[PW91] zinc-blende SiGe (space group F-43m), (110) surface, 6.0 Å film, hydrogen-capped (remark: doubtful: it includes the strain energy of another functional's geometry): E_surf with the bulk solid and H2 molecules as reference states = 0.100 J m-2
[PET-OMAD-S (machine-learned potential)] SnSi2Ge3 (space group P3m1), (11-20) surface plane, 6.1 Å layer with hydrogen surface passivation: E_surf with the bulk solid and H2 molecules as reference states = 0.241 J m-2
[r²SCAN] SnGeSi4 (space group Imm2), (010) surface plane, 6.0 Å layer with hydrogen surface passivation: E_surf with the bulk solid and H2 molecules as reference states = 0.146 J m-2
[MACE-MPA-0+D3(BJ) (machine-learned potential)] 2H-carborundum (space group P6_3mc), (10-10) surface plane, 16.0 Å layer with hydrogen surface passivation: E_surf with the bulk solid and H2 molecules as reference states = -0.072 J m-2
[LDA] Si3Ge2Sn (space group Imm2), (100) surface, 8.0 Å film, hydrogen-capped (remark: doubtful: it includes the strain energy of another functional's geometry): E_surf with the bulk solid and H2 molecules as reference states = 0.115 J m-2
[SevenNet-0 (machine-learned potential)] SnGe (space group Imm2), (010) surface plane, 19.7 Å layer with hydrogen surface passivation: E_surf with the bulk solid and H2 molecules as reference states = 0.175 J m-2
[PBE] R8 germanium, (11-20) surface plane, 7.4 Å layer with hydrogen surface passivation (remark: doubtful: it includes the strain energy of another functional's geometry): E_surf with the bulk solid and H2 molecules as reference states = 0.300 J m-2
[PET-MAD-S 1.6 (machine-learned potential)] Ge2Si (space group C2/c), (001) surface plane, 9.7 Å layer with hydrogen surface passivation: E_surf with the bulk solid and H2 molecules as reference states = 0.306 J m-2
[LDA] Ge4Si (space group C2/m), (001) surface, 16.5 Å film, hydrogen-capped (remark: doubtful: it includes the strain energy of another functional's geometry): E_surf with the bulk solid and H2 molecules as reference states = 0.213 J m-2
[MACE-MPA-0 (machine-learned potential)] α-elemental tin (space group Fd-3m), (110) surface plane, 7.0 Å layer with hydrogen surface passivation: E_surf with the bulk solid and H2 molecules as reference states = 0.357 J m-2
[r²SCAN] GeSi5 (space group I-4m2), (100) surface, 5.8 Å film, hydrogen-capped (remark: doubtful: it includes the strain energy of another functional's geometry): E_surf with the bulk solid and H2 molecules as reference states = 0.182 J m-2
[r²SCAN+D4] lonsdaleite (carbon), (10-10) surface plane, 6.5 Å layer with hydrogen surface passivation (remark: doubtful: it includes the strain energy of another functional's geometry): E_surf with the bulk solid and H2 molecules as reference states = -0.508 J m-2